formula	case	method	remark	result
Si-O scission by F⁻ (aqueous, HSQ cluster model SiH2(OSiH3)-OSiH3)	associative attack at 1 molar etchant, with 3 more water molecules included explicitly	ωB97M-V/C-PCM//B3LYP-D4	this method missed its lab check	ΔG_RC relative to isolated reactants (T = 25 °C) 33.9 kJ mol⁻¹; Gibbs free energy change for forming the intermediate adduct from the separated reactants at 25 °C 19.6 kJ mol⁻¹; Gibbs free energy of the product complex relative to the separated reactants at 25 °C 26.8 kJ mol⁻¹
aqueous Sc-N scission with H3PO4 as the etching species (ScF2(H2O)-NHSc(OH)2(H2O) cluster for ScN)	3 additional explicit H₂O, etchant at 1 mol L⁻¹, path starting with binding of the new group at the metal center	ωB97M-V/SMD//B3LYP-D4	this method missed its lab check; includes the metal's uptake of water; the metal may hold too few waters; forms with a further bridge, which can be much lower, were left out	ΔG_RC relative to isolated reactants (T = 25 °C) -124.0 kJ mol⁻¹; free energy of the Sc–O bond-forming transition state TS1 relative to the isolated reactants at 25 °C -112.7 kJ mol⁻¹; Gibbs free energy of the intermediate (bond intact, new non-water ligand on the metal) relative to the separated reactants at 25 °C -157.8 kJ mol⁻¹; ΔG(separated reactants → TS2) for Sc–N bond cleavage with transfer of hydrogen at 25 °C -97.1 kJ mol⁻¹; Gibbs free energy of the product complex relative to the separated reactants at 25 °C -199.3 kJ mol⁻¹
Si–Si bond rupture on H₂O attack in aqueous medium (silicon represented by the cluster Si(SiH3)(OH)2–SiH3)	2 additional explicit water molecules, pure water, direct pathway without an adduct	DLPNO-CCSD(T)/CBS//B3LYP-D4 plus ωB97M-V/SMD solvation	this method missed its lab check	ΔG_RC relative to isolated reactants (T = 25 °C) 11.8 kJ mol⁻¹; relative Gibbs free energy of TS1 (Si-O bond making, Si-Si bond breaking, 25 °C, separated reactants = 0) 112.0 kJ mol⁻¹; Gibbs free energy of the intermediate (bond cleaved, new group on the central atom) relative to the separated reactants at 25 °C 101.8 kJ mol⁻¹; relative free energy of the second transition structure (H transfer) at 25 °C, with the sum of the isolated reactants set to zero 105.4 kJ mol⁻¹; Gibbs free energy of the product complex relative to the separated reactants at 25 °C -91.5 kJ mol⁻¹
Si-Si bond oxidation by H2O2 in water (silicon cluster model SiH2(SiH3)-SiH3)	4 more waters included explicitly, 1 mol dm⁻³ etchant, oxidation proceeds stepwise	DLPNO-CCSD(T)/CBS//B3LYP-D4 plus ωB97M-V/SMD solvation	this method missed its lab check	ΔG_RC relative to isolated reactants (T = 25 °C) 30.7 kJ mol⁻¹; Gibbs energy change on forming the intermediate (bond not yet broken) from the isolated reactants at 25 °C 107.4 kJ mol⁻¹; G_rel of TS2 (Si–O formation, Si–Si and O–O scission, 25 °C, zero at isolated reactants) 124.4 kJ mol⁻¹; Gibbs free energy of the product complex relative to the separated reactants at 25 °C -472.9 kJ mol⁻¹
oxidation of the Si-Si bond of Si(OH)-Si by H2O2 with HF in water, at a corner of a ten-atom silicon cage capped with H as on a (111) face (cluster model)	1 mol dm⁻³ preassociated etchant, 3 further water molecules treated explicitly, oxidation in more than one elementary step	LC-ωPBE-D3(BJ)/SMD//B3LYP-D4	this method missed its lab check	ΔG_RC relative to isolated reactants (T = 25 °C) 17.7 kJ mol⁻¹; Gibbs activation energy ΔG‡ of TS1 measured from the separate reactants (3 H transfers with formation of the Si-O bond, 25 °C) 98.3 kJ mol⁻¹; Gibbs free energy change for forming the intermediate adduct from the separated reactants at 25 °C 98.2 kJ mol⁻¹; G_rel of TS2 (Si–O formation, Si–Si and O–O scission, 3 × H transfer, 25 °C, zero at isolated reactants) 125.5 kJ mol⁻¹; Gibbs free energy of the product complex relative to the separated reactants at 25 °C -479.3 kJ mol⁻¹
the aqueous cleavage of the Si-O bond of Si(CH2OH)(OH)2-OSiH3 (a cluster model of a low-k film or a silane's monolayer) by OH⁻	3 further explicit waters, etchant at 1 mol/L, associative path	ωB97M-V/C-PCM//B3LYP-D4	this method missed its lab check	ΔG_RC relative to isolated reactants (T = 25 °C) -22.7 kJ mol⁻¹; Gibbs free energy of the first transition state (Si-O bond formation and H transfer) relative to the separated reactants at 25 °C 24.0 kJ mol⁻¹; Gibbs free energy change for forming the intermediate adduct from the separated reactants at 25 °C -5.6 kJ mol⁻¹; free energy of the second transition state (Si–O bond breaking) relative to the isolated reactants at 25 °C 17.5 kJ mol⁻¹; Gibbs free energy of the product complex relative to the separated reactants at 25 °C -19.4 kJ mol⁻¹
the aqueous oxidation of the Ge-Ge bond of GeH3-GeH3 (a cluster model of germanium) by H2SO5	3 further explicit waters, etchant at 1 mol/L, its parts already together, one-step oxidation	PBE0-D3(BJ)/SMD//B3LYP-D4	this method missed its lab check	ΔG_RC relative to isolated reactants (T = 25 °C) 29.0 kJ mol⁻¹; G_TS − G_reactants (separated reactants) for making 2 Ge-O bonds, breaking Ge-Ge and O-O and transferring 2 H, at 25 °C 123.3 kJ mol⁻¹; Gibbs free energy of the product complex relative to the separated reactants at 25 °C -341.1 kJ mol⁻¹
reaction of aqueous OH⁻ and N(CH3)4⁺ with Si(SiH3)F2-H that breaks its Si-H bond (a cluster representing silicon)	associative route in 1 M pre-associated etchant with 3 extra explicit solvent waters	r2SCAN-D4/SMD//B3LYP-D4	this method missed its lab check	ΔG_RC relative to isolated reactants (T = 25 °C) 25.9 kJ mol⁻¹; relative free energy ΔG of the adduct IM1 at 25 °C (separated reactants taken as zero) -56.7 kJ mol⁻¹; Gibbs energy of the 2nd intermediate with respect to the infinitely separated reactants at 25 °C (bond ruptured, new group attached to the centre) -7.6 kJ mol⁻¹; Gibbs free energy of the product complex relative to the separated reactants at 25 °C -145.5 kJ mol⁻¹
cleavage of the Si–Ge bond by aqueous F⁻ in the Si(OH)3-Ge(SiH3)3 cluster model of SiGe	associative attack at 1 molar etchant, with 3 more water molecules included explicitly	LC-ωPBE-D3(BJ)/SMD//B3LYP-D4	this method missed its lab check	ΔG_RC relative to isolated reactants (T = 25 °C) 19.6 kJ mol⁻¹; free energy of the Si–F bond-forming transition state TS1 relative to the isolated reactants at 25 °C 45.7 kJ mol⁻¹; relative free energy ΔG of the adduct IM1 at 25 °C (separated reactants taken as zero) 27.4 kJ mol⁻¹; free energy of the second transition state (Si–Ge bond breaking) relative to the isolated reactants at 25 °C 44.4 kJ mol⁻¹; Gibbs energy of the 2nd intermediate with respect to the infinitely separated reactants at 25 °C (bond ruptured, new group attached to the centre) 3.8 kJ mol⁻¹; free energy of the H-transfer transition state TS3 relative to the isolated reactants at 25 °C 25.1 kJ mol⁻¹
the aqueous cleavage of the W-O bond of WO2(OH)-OWO2OH (a cluster model of WO3) by F⁻	4 further explicit waters, etchant at 1 mol/L, a path on which the metal first binds the new group	r2SCAN-D4/SMD//B3LYP-D4	this method missed its lab check; includes the metal's uptake of water; the metal may hold too few waters; forms with a further bridge, which can be much lower, were left out	ΔG_RC relative to isolated reactants (T = 25 °C) -68.0 kJ mol⁻¹; Gibbs free energy of the first transition state (W-F bond formation and H transfer) relative to the separated reactants at 25 °C -60.4 kJ mol⁻¹; ΔG of the first intermediate (bond unbroken, new non-aqua ligand on the metal) vs. separated reactants at 25 °C -101.3 kJ mol⁻¹; relative free energy of the second transition structure (H transfer) at 25 °C, with the sum of the isolated reactants set to zero -65.7 kJ mol⁻¹; relative Gibbs energy ΔG of INT2 (bond uncleaved, incoming non-water group bound to the metal, 25 °C, separated reactants as zero) -76.8 kJ mol⁻¹; G(TS3, W-O breaking) − ΣG(isolated reactants) at 25 °C -61.6 kJ mol⁻¹
Ge–Si bond oxidation in Ge(OH)3-SiH3 (SiGe cluster model) by aqueous H2SO5	1 mol dm⁻³ preassociated etchant, 3 further water molecules treated explicitly, oxidation in more than one elementary step	LC-ωPBE-D3(BJ)/SMD//B3LYP-D4	this method missed its lab check	ΔG_RC relative to isolated reactants (T = 25 °C) 6.4 kJ mol⁻¹; Gibbs energy of the first transition state relative to the separated reactants (Si-O forms, Ge-Si breaks and 2 H transfers, 25 °C) 76.4 kJ/mol; G_INT − ΣG(isolated reactants) at 25 °C for the bond-broken intermediate with the vacated site unoccupied 2.1 kJ mol⁻¹; Gibbs energy of the second transition state relative to the separated reactants (Ge-O forms, O-O breaks and 2 H transfers, 25 °C) 81.1 kJ/mol; Gibbs free energy of the product complex relative to the separated reactants at 25 °C -439.0 kJ mol⁻¹
the aqueous oxidation of the Ge-Si bond of GeH(SiH3)(OH)-SiH3 (a cluster model of SiGe) by H2SO5	3 further explicit waters, etchant at 1 mol/L, its parts already together, one-step oxidation	ωB97M-V/SMD//B3LYP-D4	this method missed its lab check	ΔG_RC relative to isolated reactants (T = 25 °C) 7.4 kJ mol⁻¹; ΔG_TS relative to separated reactants, Ge-O formation, Si-O formation, Ge-Si scission, O-O scission and transfer of 3 H, 25 °C 80.7 kJ mol⁻¹; Gibbs free energy of the product complex relative to the separated reactants at 25 °C -447.5 kJ mol⁻¹
Si-C bond rupture in the Si(OH)3-CF3 model cluster by HF2⁻(aq), representing a pristine or plasma-processed low-k film	associative attack at 1 molar etchant, with 3 more water molecules included explicitly	r2SCAN-D4/SMD//B3LYP-D4	this method missed its lab check	ΔG_RC relative to isolated reactants (T = 25 °C) -6.1 kJ mol⁻¹; Gibbs free energy of the first transition state (Si-F bond formation and H transfer) relative to the separated reactants at 25 °C 8.7 kJ mol⁻¹; Gibbs free energy change for forming the intermediate adduct from the separated reactants at 25 °C -17.9 kJ mol⁻¹; ΔG(isolated reactants → transition state 2) for Si–C cleavage accompanied by H transfer at 25 °C 49.2 kJ mol⁻¹; Gibbs free energy of the product complex relative to the separated reactants at 25 °C -120.1 kJ mol⁻¹
water attack on cluster-modeled GeO2 (Ge(OH)3-OGe(OH)3) with Ge-O bond rupture in aqueous solution	no further explicit waters, etchant at 1 mol/L, direct path with no adduct	r2SCAN-D4/SMD//B3LYP-D4	this method missed its lab check	ΔG_RC relative to isolated reactants (T = 25 °C) 2.5 kJ mol⁻¹; TS Gibbs energy relative to the separated reactants at 25 °C (Ge-O formation, Ge-O rupture, H transfer) 91.4 kJ mol⁻¹; Gibbs free energy of the product complex relative to the separated reactants at 25 °C 9.8 kJ mol⁻¹
the aqueous oxidation of the Ge-Ge bond of GeH(GeH3)2-GeH3 (a cluster model of germanium) by peracetic acid with HF	3 further explicit waters, etchant at 1 mol/L, its parts already together, one-step oxidation	PBE0-D3(BJ)/SMD//B3LYP-D4	this method missed its lab check	ΔG_RC relative to isolated reactants (T = 25 °C) 13.9 kJ mol⁻¹; Gibbs energy of the transition state relative to the separated reactants (2 Ge-O bonds form, Ge-Ge breaks, O-O breaks and H transfer, 25 °C) 126.9 kJ mol⁻¹; Gibbs free energy of the product complex relative to the separated reactants at 25 °C -319.5 kJ mol⁻¹
H3PO4-assisted hydrolysis of the Si–O bond in Si(OH)3-OSn(OH)3 (tin silicate cluster model) in aqueous solution	associative attack at 1 molar etchant, with 3 more water molecules included explicitly	LC-ωPBE-D3(BJ)/SMD//B3LYP-D4	this method missed its lab check; includes the metal's uptake of water; the metal may hold too few waters; forms with a further bridge, which can be much lower, were left out	ΔG_RC relative to isolated reactants (T = 25 °C) -51.8 kJ mol⁻¹; relative free energy ΔG of the adduct IM1 at 25 °C (separated reactants taken as zero) 5.2 kJ mol⁻¹
SiF3-NHSiH3 + H3PO4 reaction in water (Si–N bond breaking, silicon nitride cluster model)	associative attack at 1 molar etchant, with 2 more water molecules included explicitly	PBE0-D3(BJ)/SMD//B3LYP-D4	this method missed its lab check	ΔG_RC relative to isolated reactants (T = 25 °C) 23.6 kJ mol⁻¹; relative free energy ΔG of the adduct IM1 at 25 °C (separated reactants taken as zero) 7.3 kJ mol⁻¹; relative free energy of the second transition structure (H transfer) at 25 °C, with the sum of the isolated reactants set to zero 17.5 kJ mol⁻¹; G(INT2, adduct) − G(separated reactants) at 25 °C -10.6 kJ mol⁻¹; Gibbs free energy of the product complex relative to the separated reactants at 25 °C -41.8 kJ mol⁻¹
Si–O bond cleavage in Si(OH)3-OH by F⁻ in aqueous solution	associative attack at 1 molar etchant, with 2 more water molecules included explicitly	DLPNO-CCSD(T)/CBS//B3LYP-D4 plus ωB97M-V/SMD solvation	this method missed its lab check	ΔG_RC relative to isolated reactants (T = 25 °C) -1.4 kJ mol⁻¹; free energy of the Si–F bond-forming transition state TS1 relative to the isolated reactants at 25 °C 19.8 kJ mol⁻¹; Gibbs free energy change for forming the intermediate adduct from the separated reactants at 25 °C 10.5 kJ mol⁻¹; ΔG(separated reactants → TS2) for Si–O bond cleavage with transfer of hydrogen at 25 °C 62.6 kJ mol⁻¹; Gibbs free energy of the product complex relative to the separated reactants at 25 °C 8.0 kJ mol⁻¹
aqueous Ga-N scission with HCl as the etching species (Ga(OH)F(H2O)-NHGa(OH)2(H2O) cluster for GaN)	microsolvated by 3 additional H2O, c(preassociated etchant) = 1 mol/L, entering ligand first adds to the metal center	ωB97M-V/C-PCM//B3LYP-D4	this method missed its lab check; includes the metal's uptake of water; the metal may hold too few waters; forms with a further bridge, which can be much lower, were left out	ΔG_RC relative to isolated reactants (T = 25 °C) -58.1 kJ mol⁻¹; free energy of the Ga–Cl bond-forming transition state TS1 relative to the isolated reactants at 25 °C -11.3 kJ mol⁻¹; Gibbs free energy of the intermediate (bond intact, new non-water ligand on the metal) relative to the separated reactants at 25 °C -44.5 kJ mol⁻¹; free energy of the second transition state (Ga–N bond breaking) relative to the isolated reactants at 25 °C -11.4 kJ mol⁻¹; Gibbs free energy of the product complex relative to the separated reactants at 25 °C -66.7 kJ mol⁻¹
aqueous cleavage of the Sn-O bond of Sn(CH3)(OH)2-OSn(OH)2CH3 (a cluster model of a tin-oxo resist) by oxalic acid	3 additional explicit H₂O, etchant at 1 mol L⁻¹, path starting with binding of the new group at the metal center	PBE0-D3(BJ)/SMD//B3LYP-D4	this method missed its lab check; includes the metal's uptake of water; the metal may hold too few waters; forms with a further bridge, which can be much lower, were left out	ΔG_RC relative to isolated reactants (T = 25 °C) -35.3 kJ mol⁻¹; free energy of the Sn–O bond-forming transition state TS1 relative to the isolated reactants at 25 °C -2.3 kJ mol⁻¹; ΔG of the first intermediate (bond unbroken, new non-aqua ligand on the metal) vs. separated reactants at 25 °C -32.7 kJ mol⁻¹; relative Gibbs energy ΔG of INT2 (bond uncleaved, incoming non-water group bound to the metal, 25 °C, separated reactants as zero) -74.5 kJ mol⁻¹; G(TS3, Sn-O breaking) − ΣG(isolated reactants) at 25 °C -45.4 kJ mol⁻¹; Gibbs free energy of the product complex relative to the separated reactants at 25 °C -62.4 kJ mol⁻¹
aqueous hydrolysis by water of the Ti-O bond in the titanium silicate cluster model Ti(OSiH3)2(OH)-OSiH3	3 extra explicit H2O, pure water, hydrolysis reaction	ωB97M-V/C-PCM//B3LYP-D4	this method missed its lab check; includes the metal's uptake of water; the metal may hold too few waters; forms with a further bridge, which can be much lower, were left out	ΔG_RC relative to isolated reactants (T = 25 °C) 20.6 kJ mol⁻¹; relative Gibbs free energy of the Ti–O cleavage TS at 25 °C (separated reactants = 0) 48.8 kJ mol⁻¹; Gibbs free energy of the product complex relative to the separated reactants at 25 °C 35.7 kJ mol⁻¹
attack of HF on Si(OH)3-OTi(OH)3 (a cluster representing titanium silicate) that breaks the Si–O bond in water	associative attack at 1 molar etchant, with 3 more water molecules included explicitly	LC-ωPBE-D3(BJ)/SMD//B3LYP-D4	this method missed its lab check; includes the metal's uptake of water; the metal may hold too few waters; forms with a further bridge, which can be much lower, were left out	ΔG_RC relative to isolated reactants (T = 25 °C) -3.5 kJ mol⁻¹; free energy of the Si–F bond-forming transition state TS1 relative to the isolated reactants at 25 °C 36.7 kJ mol⁻¹; Gibbs free energy change for forming the intermediate adduct from the separated reactants at 25 °C 6.9 kJ mol⁻¹; free energy of the second transition state (Si–O bond breaking) relative to the isolated reactants at 25 °C 33.7 kJ mol⁻¹
the aqueous cleavage of the Si-C bond of Si(OH)2F-CH3 (a cluster model of a low-k organosilicate) by F⁻ with NH4⁺	3 further explicit waters, etchant at 1 mol/L, its parts already together, associative path	ωB97M-V/C-PCM//B3LYP-D4	this method missed its lab check	ΔG_RC relative to isolated reactants (T = 25 °C) 8.5 kJ mol⁻¹; free energy of the Si–F bond-forming transition state TS1 relative to the isolated reactants at 25 °C 33.4 kJ mol⁻¹; Gibbs free energy change for forming the intermediate adduct from the separated reactants at 25 °C 15.7 kJ mol⁻¹; ΔG(isolated reactants → transition state 2) for Si–C cleavage accompanied by H transfer at 25 °C 165.4 kJ mol⁻¹; Gibbs free energy of the product complex relative to the separated reactants at 25 °C -93.1 kJ mol⁻¹
aqueous Si-Ge scission with HF as the etching species (Si(OH)F2-GeH3 cluster for SiGe)	associative attack at 1 molar etchant, with 3 more water molecules included explicitly	PBE0-D3(BJ)/SMD//B3LYP-D4	this method missed its lab check	ΔG_RC relative to isolated reactants (T = 25 °C) 16.4 kJ mol⁻¹; Gibbs activation energy ΔG‡ of TS1 measured from the separate reactants (2 H transfers with formation of the Si-F bond, 25 °C) 37.3 kJ mol⁻¹; Gibbs free energy change for forming the intermediate adduct from the separated reactants at 25 °C 13.3 kJ mol⁻¹; ΔG_TS2 (Si-Ge breaking + 2 H transfers, T = 25 °C, relative to the free reactants) 74.8 kJ mol⁻¹; Gibbs free energy of the product complex relative to the separated reactants at 25 °C -70.3 kJ mol⁻¹
hydrolytic cleavage of the Si-O bond in aqueous Si(CH3)F2-OSiH3 (a cluster representing a low-k OSG dielectric)	extra explicit H2O: 3, medium: pure water, mechanism: associative	LC-ωPBE-D3(BJ)/SMD//B3LYP-D4	this method missed its lab check	ΔG_RC relative to isolated reactants (T = 25 °C) 24.1 kJ mol⁻¹; free energy of the Si–O bond-forming transition state TS1 relative to the isolated reactants at 25 °C 48.0 kJ mol⁻¹; Gibbs free energy change for forming the intermediate adduct from the separated reactants at 25 °C 44.0 kJ mol⁻¹; ΔG_TS2 (Si-O breaking + 3 H transfers, T = 25 °C, relative to the free reactants) 70.4 kJ mol⁻¹; Gibbs free energy of the product complex relative to the separated reactants at 25 °C 29.0 kJ mol⁻¹
aqueous Si-O scission with HF2⁻ as the etching species (Si(OSiH3)F2-OSiH3 cluster for SiO2)	associative attack at 1 molar etchant, with 4 more water molecules included explicitly	r2SCAN-D4/SMD//B3LYP-D4	this method missed its lab check	ΔG_RC relative to isolated reactants (T = 25 °C) 21.5 kJ mol⁻¹; relative free energy ΔG of the adduct IM1 at 25 °C (separated reactants taken as zero) -4.5 kJ mol⁻¹; ΔG(separated reactants → TS2) for Si–F bond formation with transfer of H at 25 °C 17.1 kJ mol⁻¹; G(INT2, adduct) − G(separated reactants) at 25 °C -13.5 kJ mol⁻¹; G(INT3, adduct) − G(separated reactants) at 25 °C -14.4 kJ mol⁻¹; ΔG(TS4) vs. separated reactants (Si–O cleavage, 25 °C) 6.5 kJ mol⁻¹
HF2⁻-induced Ge–Ge cleavage of Ge(GeH3)(OH)2-GeH3 in water (cluster model for Ge)	no additional explicit waters, 1 M etchant, associative pathway	ωB97M-V/C-PCM//B3LYP-D4	this method missed its lab check; with so few waters the separated reactants lie too high, so the etchant seems too reactive	ΔG_RC relative to isolated reactants (T = 25 °C) 2.7 kJ mol⁻¹; free energy of the Ge–F bond-forming transition state TS1 relative to the isolated reactants at 25 °C 47.0 kJ mol⁻¹; relative free energy ΔG of the adduct IM1 at 25 °C (separated reactants taken as zero) 16.4 kJ mol⁻¹; Gibbs energy of the 2nd intermediate with respect to the infinitely separated reactants at 25 °C (bond ruptured, new group attached to the centre) 85.4 kJ mol⁻¹; relative free energy of TS3 (2 H transfers, 25 °C, isolated reactants = 0) 95.5 kJ mol⁻¹; Gibbs free energy of the product complex relative to the separated reactants at 25 °C -27.2 kJ mol⁻¹
the aqueous cleavage of the Si-N bond of SiF3-NHCH3 (a cluster model of SiCN) by acid hydrolysis with H3O⁺	3 further explicit waters, etchant at 1 mol/L, associative path	DLPNO-CCSD(T)/CBS//B3LYP-D4 plus ωB97M-V/SMD solvation	this method missed its lab check; probably too high, as the hydronium must stay beside the bond	ΔG_RC relative to isolated reactants (T = 25 °C) 43.3 kJ mol⁻¹; free energy of the Si–O bond-forming transition state TS1 relative to the isolated reactants at 25 °C 42.5 kJ mol⁻¹; relative free energy ΔG of the adduct IM1 at 25 °C (separated reactants taken as zero) -19.8 kJ mol⁻¹; relative free energy of the second transition structure (H transfer) at 25 °C, with the sum of the isolated reactants set to zero -16.8 kJ mol⁻¹; G(INT2, adduct) − G(separated reactants) at 25 °C -32.7 kJ mol⁻¹; ΔG(isolated reactants → TS3) at 25 °C with Si-N bond breaking and H transfer in TS3 22.5 kJ mol⁻¹
NH2O⁻-induced Ge–Ge cleavage of GeH(GeH3)2-GeH3 in water (cluster model for Ge)	1 M etchant, +3 explicit H2O, direct reaction, no adduct formed	LC-ωPBE-D3(BJ)/SMD//B3LYP-D4	this method missed its lab check	ΔG_RC relative to isolated reactants (T = 25 °C) 23.8 kJ mol⁻¹; Gibbs free energy of the intermediate (bond cleaved, new group on the central atom) relative to the separated reactants at 25 °C 98.8 kJ mol⁻¹; relative free energy of the second transition structure (H transfer) at 25 °C, with the sum of the isolated reactants set to zero 136.5 kJ mol⁻¹; Gibbs free energy of the product complex relative to the separated reactants at 25 °C 53.4 kJ mol⁻¹
aqueous acid attack by H3O⁺ on cluster-modeled WO3 (WO2(OH)-OWO2OH) with hydrolytic W-O bond rupture	1 M etchant, no further explicit water, hydrolysis	PBE0-D3(BJ)/SMD//B3LYP-D4	this method missed its lab check; includes the metal's uptake of water; the metal may hold too few waters; with so few waters the separated reactants lie too high, so the etchant seems too reactive; forms with a further bridge, which can be much lower, were left out	ΔG_RC relative to isolated reactants (T = 25 °C) -19.7 kJ mol⁻¹; Gibbs free energy of the product complex relative to the separated reactants at 25 °C 17.5 kJ mol⁻¹
attack of NH2O⁻ on Si(OH)2F-CH2SiH3 (a cluster representing SiC or SiCO) with Si–C cleavage in water	associative attack at 1 molar etchant, with 3 more water molecules included explicitly	ωB97M-V/SMD//B3LYP-D4	this method missed its lab check	ΔG_RC relative to isolated reactants (T = 25 °C) -35.3 kJ mol⁻¹; Gibbs activation energy ΔG‡ of TS1 measured from the separate reactants (2 H transfers with formation of the Si-O bond, 25 °C) 32.0 kJ mol⁻¹; relative free energy ΔG of the adduct IM1 at 25 °C (separated reactants taken as zero) -12.8 kJ mol⁻¹; Gibbs energy at 25 °C of the second transition state, where the silicon–oxygen bond forms, referenced to infinitely separated reactants 46.1 kJ mol⁻¹; G(INT2, adduct) − G(separated reactants) at 25 °C 38.6 kJ mol⁻¹; third-transition-state Gibbs energy measured from the separated reactants, for breaking of the Si-C bond and transfer of H, 25 °C 102.6 kJ mol⁻¹
the aqueous cleavage of the Si-O bond of Si(OSiH3)F2-OSiH3 (a cluster model of SiO2) by H3PO4	no further explicit waters, etchant at 1 mol/L, associative path	DLPNO-CCSD(T)/CBS//B3LYP-D4 plus ωB97M-V/SMD solvation	this method missed its lab check	ΔG_RC relative to isolated reactants (T = 25 °C) 29.8 kJ mol⁻¹; free energy of the Si–O bond-forming transition state TS1 relative to the isolated reactants at 25 °C 50.8 kJ mol⁻¹; Gibbs free energy change for forming the intermediate adduct from the separated reactants at 25 °C 44.0 kJ mol⁻¹; ΔG(separated reactants → TS2) for Si–O bond cleavage with transfer of hydrogen at 25 °C 73.7 kJ mol⁻¹; Gibbs free energy of the product complex relative to the separated reactants at 25 °C 43.2 kJ mol⁻¹